First-principles data

Formula; Symmetry; Functional; Result
ordered Ba0.5Sr0.5Sb; #189; r²SCAN with spin–orbit coupling; "valence-band spin splitting 0.00 meV; spin splitting ΔCB 0.00 meV"
CaY2F8; #42; r²SCAN with spin–orbit coupling; "valence-band spin splitting 9 meV; spin splitting ΔCB 0.00 meV"
KBa2PaS5; #71; r²SCAN with spin–orbit coupling; "valence-band spin splitting 0.00 meV; spin-splitting parameter α of the valence band 0.00 eV Å; spin splitting ΔCB 0.00 meV; k-linear conduction-band spin-splitting coefficient 0.00 eV Å"
Ti2RhIrAs2; Pm; r²SCAN with spin–orbit coupling; "valence-band spin splitting 0.00 meV; spin splitting ΔCB 0.00 meV"
YAlCO; #166; r²SCAN with spin–orbit coupling; "valence-band spin splitting 0.00 meV; spin-splitting parameter α of the valence band 0.00 eV Å; spin splitting ΔCB 0.00 meV; k-linear conduction-band spin-splitting coefficient 0.00 eV Å"
C7H4IN; P21/c; r²SCAN with spin–orbit coupling; "valence-band spin splitting 0.00 meV; spin-splitting parameter α of the valence band 0.00 eV Å; spin splitting ΔCB 0.00 meV; k-linear conduction-band spin-splitting coefficient 0.00 eV Å"
CsBiSnI6; #149; r²SCAN with spin–orbit coupling; "valence-band spin splitting 87 meV; spin splitting ΔCB 58 meV; k-linear conduction-band spin-splitting coefficient 0.46 eV Å"
Nb2O2(Se2O5)(SeO3)2; #7; r²SCAN with spin–orbit coupling; "valence-band spin splitting 0.00 meV; spin splitting ΔCB 6 meV; k-linear conduction-band spin-splitting coefficient 0.07 eV Å"
C3H6N4O5; #14; r²SCAN with spin–orbit coupling; "valence-band spin splitting 0.00 meV; spin-splitting parameter α of the valence band 0.00 eV Å; spin splitting ΔCB 0.00 meV; k-linear conduction-band spin-splitting coefficient 0.00 eV Å"
RbTlSnI4; #107; r²SCAN with spin–orbit coupling; "valence-band spin splitting 7 meV; spin splitting ΔCB 6 meV; k-linear conduction-band spin-splitting coefficient 0.54 eV Å"
LaCe2CuN4; Cmcm; r²SCAN with spin–orbit coupling; "valence-band spin splitting 0.00 meV; spin-splitting parameter α of the valence band 0.00 eV Å; spin splitting ΔCB 0.00 meV; k-linear conduction-band spin-splitting coefficient 0.00 eV Å"
Bi2CdHfO6; #146; r²SCAN with spin–orbit coupling; "valence-band spin splitting 15 meV; spin splitting ΔCB 360 meV; k-linear conduction-band spin-splitting coefficient 1.2 eV Å"
YMgCuP2; P3m1; r²SCAN with spin–orbit coupling; "valence-band spin splitting 0.00 meV; spin splitting ΔCB 0.00 meV"
C14H19BrO4; #4; r²SCAN with spin–orbit coupling; "valence-band spin splitting 0.00 meV; spin splitting ΔCB 0.00 meV"
C18H30O24Zn3; C2; r²SCAN with spin–orbit coupling; "valence-band spin splitting 1 meV; spin splitting ΔCB 0.00 meV"
Li2PdTeO6; Pnn2; r²SCAN with spin–orbit coupling; "valence-band spin splitting 7 meV; spin-splitting parameter α of the valence band 0.06 eV Å; spin splitting ΔCB 6 meV"
Cs3AgMg2Br8; #164; r²SCAN with spin–orbit coupling; "valence-band spin splitting 0.00 meV; spin-splitting parameter α of the valence band 0.00 eV Å; spin splitting ΔCB 0.00 meV; k-linear conduction-band spin-splitting coefficient 0.00 eV Å"
SnSb6Te10; #166; r²SCAN with spin–orbit coupling; "valence-band spin splitting 0.00 meV; spin-splitting parameter α of the valence band 0.00 eV Å; spin splitting ΔCB 0.00 meV; k-linear conduction-band spin-splitting coefficient 0.00 eV Å"
RaSrBr4; R-3m; r²SCAN with spin–orbit coupling; "valence-band spin splitting 0.00 meV; spin-splitting parameter α of the valence band 0.00 eV Å; spin splitting ΔCB 0.00 meV; k-linear conduction-band spin-splitting coefficient 0.00 eV Å"
C15H17NO4; #2; r²SCAN with spin–orbit coupling; "valence-band spin splitting 0.00 meV; spin-splitting parameter α of the valence band 0.00 eV Å; spin splitting ΔCB 0.00 meV; k-linear conduction-band spin-splitting coefficient 0.00 eV Å"
KAlS2; #15; r²SCAN with spin–orbit coupling; "valence-band spin splitting 0.00 meV; spin-splitting parameter α of the valence band 0.00 eV Å; spin splitting ΔCB 0.00 meV; k-linear conduction-band spin-splitting coefficient 0.00 eV Å"
Ca3Sn2O7; #36; r²SCAN with spin–orbit coupling; "valence-band spin splitting 1 meV; spin splitting ΔCB 0.00 meV"
C26H22N4O2; #2; r²SCAN with spin–orbit coupling; "valence-band spin splitting 0.00 meV; spin-splitting parameter α of the valence band 0.00 eV Å; spin splitting ΔCB 0.00 meV; k-linear conduction-band spin-splitting coefficient 0.00 eV Å"
C3H10N10O; #2; r²SCAN with spin–orbit coupling; "valence-band spin splitting 0.00 meV; spin-splitting parameter α of the valence band 0.00 eV Å; spin splitting ΔCB 0.00 meV; k-linear conduction-band spin-splitting coefficient 0.00 eV Å"
Pb5Bi17O23(PO4)5; #8; r²SCAN with spin–orbit coupling; "valence-band spin splitting 13 meV; spin splitting ΔCB 6 meV; k-linear conduction-band spin-splitting coefficient 0.21 eV Å"
CsRb2GaAs2; #72; r²SCAN with spin–orbit coupling; "valence-band spin splitting 0.00 meV; spin-splitting parameter α of the valence band 0.00 eV Å; spin splitting ΔCB 0.00 meV; k-linear conduction-band spin-splitting coefficient 0.00 eV Å"
SrCa2Sb2; #164; r²SCAN with spin–orbit coupling; "valence-band spin splitting 0.00 meV; spin-splitting parameter α of the valence band 0.00 eV Å; spin splitting ΔCB 0.00 meV; k-linear conduction-band spin-splitting coefficient 0.00 eV Å"
RbPaWO6; #74; r²SCAN with spin–orbit coupling; "valence-band spin splitting 0.00 meV; spin-splitting parameter α of the valence band 0.00 eV Å; spin splitting ΔCB 0.00 meV; k-linear conduction-band spin-splitting coefficient 0.00 eV Å"
Cs2SnSeS2; #12; r²SCAN with spin–orbit coupling; "valence-band spin splitting 0.00 meV; spin-splitting parameter α of the valence band 0.00 eV Å; spin splitting ΔCB 0.00 meV; k-linear conduction-band spin-splitting coefficient 0.00 eV Å"
CaAl2Si2O8; P-1; r²SCAN with spin–orbit coupling; "valence-band spin splitting 0.00 meV; spin-splitting parameter α of the valence band 0.00 eV Å; spin splitting ΔCB 0.00 meV; k-linear conduction-band spin-splitting coefficient 0.00 eV Å"
ordered W0.5Mo0.5O3; #38; r²SCAN with spin–orbit coupling; "valence-band spin splitting 0.00 meV; spin splitting ΔCB 2 meV; k-linear conduction-band spin-splitting coefficient 0.18 eV Å"
CaAgTaS4; Cmcm; r²SCAN with spin–orbit coupling; "valence-band spin splitting 0.00 meV; spin-splitting parameter α of the valence band 0.00 eV Å; spin splitting ΔCB 0.00 meV; k-linear conduction-band spin-splitting coefficient 0.00 eV Å"